When K2Li2RhO4 (space group No. 12) is calculated with MACE-MPA-0 (machine-learned potential), the arithmetic mean of the Voigt and Reuss shear moduli is 32.69 GPa, the VRH-averaged elastic modulus E is 83.22 GPa and the Poisson's ratio (Hill) is 0.273.
We ran PET-OMat-S (machine-learned potential) on La2CoPtO6 (space group No. 14) and found that its arithmetic mean of the Voigt and Reuss shear moduli is 47.83 GPa, its VRH-averaged elastic modulus E is 129.8 GPa, its Poisson's ratio (Hill) is 0.357, its polycrystalline P-wave velocity is 5.158 km s⁻¹, its transverse wave speed cT in a polycrystalline solid is 2.432 km s⁻¹ and its θD^el is 347.5 K.
We ran AM05 on LaScO3 (space group No. 161) and found that its arithmetic mean of the Voigt and Reuss shear moduli is 79.31 GPa, its VRH-averaged elastic modulus E is 199.1 GPa, its Poisson's ratio (Hill) is 0.255, its polycrystalline P-wave velocity is 6.420 km s⁻¹, its transverse wave speed cT in a polycrystalline solid is 3.679 km s⁻¹ and its θD^el is 515.6 K.
When AlGa4P2As3 (space group No. 8) is calculated with PET-OMAD-S+D3(BJ) (machine-learned potential), the arithmetic mean of the Voigt and Reuss shear moduli is 40.34 GPa, the VRH-averaged elastic modulus E is 102.8 GPa, the maximum zone-centre phonon frequency ω_max of the modelled cell is 437.0 cm^-1, the E_mix (ref. Al5P2As3 and Ga5P2As3, both Imm2) is -1.345 meV atom⁻¹, the Poisson's ratio (Hill) is 0.274 and the empirically estimated Vickers hardness is 6.092 GPa.
When YNi2Zn4 (space group No. 136) is calculated with MACE-MPA-0 (machine-learned potential), the arithmetic mean of the Voigt and Reuss shear moduli is 30.39 GPa, the VRH-averaged elastic modulus E is 81.99 GPa, the elastic stiffness c11 is 106.0 GPa, the elastic stiffness c12 is 78.62 GPa, the elastic stiffness c13 is 75.96 GPa and the elastic stiffness c33 is 151.2 GPa.
When ordered In0.4Ga0.6Sb (space group No. 119) is calculated with PET-MAD-S 1.6 (machine-learned potential), the arithmetic mean of the Voigt and Reuss shear moduli is 25.57 GPa, the VRH-averaged elastic modulus E is 64.55 GPa, the elastic stiffness c11 is 84.44 GPa, the elastic stiffness c12 is 17.08 GPa, the elastic stiffness c13 is 33.75 GPa and the elastic stiffness c33 is 69.08 GPa.
We ran DFT (PBEsol) on CaCdC4N4S4 (space group C2) and found that its arithmetic mean of the Voigt and Reuss shear moduli is 6.06 GPa, its VRH-averaged elastic modulus E is 15.52 GPa, its maximum zone-centre phonon frequency ω_max of the modelled cell is 2040 cm^-1, its Poisson's ratio (Hill) is 0.281, its polycrystalline P-wave velocity is 2.880 km s⁻¹ and its transverse wave speed cT in a polycrystalline solid is 1.590 km s⁻¹.
We ran PET-OMat-S+D3(BJ) (machine-learned potential) on MoReS4 (space group Pm) and found that its arithmetic mean of the Voigt and Reuss shear moduli is 34.90 GPa, its VRH-averaged elastic modulus E is 84.58 GPa and its Poisson's ratio (Hill) is 0.211.
When ZrTiSn (space group No. 189) is calculated with PET-MAD-S 1.6 (machine-learned potential), the arithmetic mean of the Voigt and Reuss shear moduli is 46.76 GPa, the VRH-averaged elastic modulus E is 122.1 GPa, the elastic stiffness c11 is 161.4 GPa, the elastic stiffness c12 is 74.13 GPa, the elastic stiffness c13 is 84.25 GPa and the elastic stiffness c33 is 133.7 GPa.
When LaRuFeP2 (space group No. 119) is calculated with MACE-MPA-0 (machine-learned potential), the arithmetic mean of the Voigt and Reuss shear moduli is 44.64 GPa, the VRH-averaged elastic modulus E is 118.5 GPa, the elastic stiffness c11 is 233.7 GPa, the elastic stiffness c12 is 90.33 GPa, the elastic stiffness c13 is 89.44 GPa and the elastic stiffness c33 is 109.0 GPa.
We ran SevenNet-l3i5+D3(BJ) (machine-learned potential) on TiSi4C5 (space group No. 8) and found that its arithmetic mean of the Voigt and Reuss shear moduli is 90.61 GPa, its VRH-averaged elastic modulus E is 235.9 GPa and its Poisson's ratio (Hill) is 0.302.
When PdAgS4 (space group No. 13) is calculated with MACE-MPA-0 (machine-learned potential) (remark: doubtful: it relaxed to a cell whose proportions differ from the given one's by over 8%), the arithmetic mean of the Voigt and Reuss shear moduli is 12.95 GPa, the VRH-averaged elastic modulus E is 34.73 GPa, the Poisson's ratio (Hill) is 0.341, the polycrystalline P-wave velocity is 3.449 km s⁻¹, the transverse wave speed cT in a polycrystalline solid is 1.694 km s⁻¹ and the θD^el is 205.2 K.
When Na3Ba3AsSb2 (space group No. 189) is calculated with PET-MAD-S 1.6 (machine-learned potential), the arithmetic mean of the Voigt and Reuss shear moduli is 19.69 GPa, the VRH-averaged elastic modulus E is 48.00 GPa, the elastic stiffness c11 is 48.76 GPa, the elastic stiffness c12 is 15.66 GPa, the elastic stiffness c13 is 17.04 GPa and the elastic stiffness c33 is 60.39 GPa.
We ran rev-vdW-DF2 on Sb2STe2 (space group P2/m) and found that its arithmetic mean of the Voigt and Reuss shear moduli is 17.60 GPa, its VRH-averaged elastic modulus E is 43.87 GPa, its maximum zone-centre phonon frequency ω_max of the modelled cell is 219.5 cm^-1 and its Poisson's ratio (Hill) is 0.246.
We ran DFT (PBEsol) on KRhSe2 (space group C2/m) and found that its arithmetic mean of the Voigt and Reuss shear moduli is 30.90 GPa, its VRH-averaged elastic modulus E is 78.84 GPa, its elastic stiffness c11 is 114.9 GPa, its elastic stiffness c12 is 42.93 GPa, its elastic stiffness c13 is 33.72 GPa and its elastic stiffness c33 is 84.96 GPa.
When Ga3AlP3Sb (space group No. 160) is calculated with MACE-MPA-0 (machine-learned potential), the arithmetic mean of the Voigt and Reuss shear moduli is 34.33 GPa, the VRH-averaged elastic modulus E is 88.86 GPa, the elastic stiffness c11 is 118.9 GPa, the elastic stiffness c12 is 46.08 GPa, the elastic stiffness c13 is 44.66 GPa and the elastic stiffness c33 is 140.6 GPa.
We ran hybrid DFT (HSE06) on CsAuS2 (space group No. 127) and found that its arithmetic mean of the Voigt and Reuss shear moduli is 12.06 GPa, its VRH-averaged elastic modulus E is 30.92 GPa, its elastic stiffness c11 is 30.52 GPa, its elastic stiffness c12 is 13.08 GPa, its elastic stiffness c13 is 9.45 GPa and its elastic stiffness c33 is 115.3 GPa.
When Hf3N (space group No. 167) is calculated with PET-OMAD-S (machine-learned potential), the arithmetic mean of the Voigt and Reuss shear moduli is 74.78 GPa, the VRH-averaged elastic modulus E is 190.8 GPa, the elastic stiffness c11 is 231.7 GPa, the elastic stiffness c12 is 95.77 GPa, the elastic stiffness c13 is 90.17 GPa and the elastic stiffness c33 is 263.7 GPa.
We ran PET-OMat-S (machine-learned potential) on MnFeSi (space group P-62m) and found that its arithmetic mean of the Voigt and Reuss shear moduli is 71.26 GPa, its VRH-averaged elastic modulus E is 179.8 GPa, its elastic stiffness c11 is 220.2 GPa, its elastic stiffness c12 is 47.44 GPa, its elastic stiffness c13 is 108.7 GPa and its elastic stiffness c33 is 159.2 GPa.
We ran SevenNet-0 (machine-learned potential) on CaPd3Al2 (space group No. 191) and found that its arithmetic mean of the Voigt and Reuss shear moduli is 37.70 GPa, its VRH-averaged elastic modulus E is 101.0 GPa, its elastic stiffness c11 is 142.8 GPa, its elastic stiffness c12 is 72.71 GPa, its elastic stiffness c13 is 83.85 GPa and its elastic stiffness c33 is 184.3 GPa.
When CdPbP2 (space group I-42d) is calculated with DFT (r2SCAN), the arithmetic mean of the Voigt and Reuss shear moduli is 26.36 GPa, the VRH-averaged elastic modulus E is 68.37 GPa, the elastic stiffness c11 is 77.69 GPa, the elastic stiffness c12 is 45.44 GPa, the elastic stiffness c13 is 45.06 GPa and the elastic stiffness c33 is 78.22 GPa.
When Rb2KTa2NbO9 (space group No. 156) is calculated with DFT (PBEsol), the arithmetic mean of the Voigt and Reuss shear moduli is 40.79 GPa, the VRH-averaged elastic modulus E is 111.5 GPa, the elastic stiffness c11 is 255.1 GPa, the elastic stiffness c12 is 102.6 GPa, the elastic stiffness c13 is 70.95 GPa and the elastic stiffness c33 is 261.4 GPa.
When Ag2Al2S3Te (space group C2) is calculated with PET-MAD-S 1.6 (machine-learned potential), the arithmetic mean of the Voigt and Reuss shear moduli is 17.37 GPa, the VRH-averaged elastic modulus E is 47.20 GPa, the maximum zone-centre phonon frequency ω_max of the modelled cell is 421.7 cm^-1, the Poisson's ratio (Hill) is 0.359, the polycrystalline P-wave velocity is 4.239 km s⁻¹ and the transverse wave speed cT in a polycrystalline solid is 1.989 km s⁻¹.
We ran PET-OMat-S+D3(BJ) (machine-learned potential) on Na2ScSbSe2S2 (space group No. 10) and found that its arithmetic mean of the Voigt and Reuss shear moduli is 30.48 GPa, its VRH-averaged elastic modulus E is 75.21 GPa, its maximum zone-centre phonon frequency ω_max of the modelled cell is 274.8 cm^-1, its E_mix (ref. Na2ScSbSe4 and Na2ScSbS4, both P2/m) is 14.73 meV atom⁻¹, its Poisson's ratio (Hill) is 0.234 and its polycrystalline P-wave velocity is 4.647 km s⁻¹.
When Au3InBi2 (space group No. 63) is calculated with PET-OMat-S (machine-learned potential), the arithmetic mean of the Voigt and Reuss shear moduli is 13.64 GPa, the VRH-averaged elastic modulus E is 38.34 GPa, the Poisson's ratio (Hill) is 0.406, the polycrystalline P-wave velocity is 2.649 km s⁻¹, the transverse wave speed cT in a polycrystalline solid is 1.054 km s⁻¹ and the θD^el is 121.0 K.
When LaScNi2Sn2 (space group P-3m1) is calculated with MACE-MPA-0 (machine-learned potential), the arithmetic mean of the Voigt and Reuss shear moduli is 41.98 GPa, the VRH-averaged elastic modulus E is 108.0 GPa, the elastic stiffness c11 is 169.0 GPa, the elastic stiffness c12 is 69.70 GPa, the elastic stiffness c13 is 49.44 GPa and the elastic stiffness c33 is 107.0 GPa.
When In5GaAl2N4P4 (space group No. 6) is calculated with PET-OMAD-S (machine-learned potential), the arithmetic mean of the Voigt and Reuss shear moduli is 41.61 GPa, the VRH-averaged elastic modulus E is 109.0 GPa, the maximum zone-centre phonon frequency ω_max of the modelled cell is 685.1 cm^-1, the E_mix (ref. Ga3AlN2P2 and In3AlN2P2, both R3m) is -35.27 meV atom⁻¹, the Poisson's ratio (Hill) is 0.309 and the empirically estimated Vickers hardness is 6.283 GPa.
We ran MACE-MPA-0 (machine-learned potential) on BeCdSn2As4 (space group I-42m) and found that its arithmetic mean of the Voigt and Reuss shear moduli is 22.03 GPa, its VRH-averaged elastic modulus E is 58.66 GPa, its elastic stiffness c11 is 80.19 GPa, its elastic stiffness c12 is 48.99 GPa, its elastic stiffness c13 is 48.23 GPa and its elastic stiffness c33 is 71.41 GPa.
We ran DFT (PBEsol) on Si2SO3 (space group No. 5) and found that its arithmetic mean of the Voigt and Reuss shear moduli is 28.58 GPa, its VRH-averaged elastic modulus E is 64.38 GPa, its E_mix (ref. SiS2 and SiO2, both I-42d) is 62.65 meV atom⁻¹, its Poisson's ratio (Hill) is 0.126, its polycrystalline P-wave velocity is 5.436 km s⁻¹ and its transverse wave speed cT in a polycrystalline solid is 3.555 km s⁻¹.
When Fr4Na3LiTe4 (space group No. 121) is calculated with PET-MAD-S 1.6 (machine-learned potential), the arithmetic mean of the Voigt and Reuss shear moduli is 6.08 GPa, the VRH-averaged elastic modulus E is 15.85 GPa, the maximum zone-centre phonon frequency ω_max of the modelled cell is 233.8 cm^-1, the E_mix (ref. FrNaTe and FrLiTe, both P4/nmm) is 6.910 meV atom⁻¹, the Poisson's ratio (Hill) is 0.304 and the polycrystalline P-wave velocity is 2.061 km s⁻¹.
We ran PET-OMat-S+D3(BJ) (machine-learned potential) on BaZnO2 (space group No. 152) and found that its arithmetic mean of the Voigt and Reuss shear moduli is 29.31 GPa, its VRH-averaged elastic modulus E is 79.09 GPa, its elastic stiffness c11 is 124.9 GPa, its elastic stiffness c12 is 76.26 GPa, its elastic stiffness c13 is 65.93 GPa and its elastic stiffness c33 is 121.7 GPa.
We ran DFT (PBEsol) on KZrO3 (space group No. 12) and found that its arithmetic mean of the Voigt and Reuss shear moduli is 43.11 GPa, its VRH-averaged elastic modulus E is 113.8 GPa, its maximum zone-centre phonon frequency ω_max of the modelled cell is 969.5 cm^-1, its Poisson's ratio (Hill) is 0.319, its polycrystalline P-wave velocity is 6.261 km s⁻¹ and its transverse wave speed cT in a polycrystalline solid is 3.226 km s⁻¹.